DFT results

| Crystal | Symmetry | Case | Theory | Remark | Result |
|---|---|---|---|---|---|
| Mn3Ge5 | P-4n2 | (001) slab, top layer half a layer of MnGe2, then Mn | DFT (r2SCAN) | - | m_loc of the uppermost Mn sites 3.90 μ_B |
| Ag3AsSe4 | Pmn2_1 | V_{Se} center, Wyckoff position 4b at (0.24, 0.63, 0.5), most favourable chemical potential limit for the defect | r²SCAN+rVV10 with HSE06 band edges | further charges may be stable; From another starting structure this defect rearranged the whole cell, so a lower form exists, its energies are upper limits, and its levels may be wrong | formation energy (charge 0, Fermi level at VBM) 0.91 eV |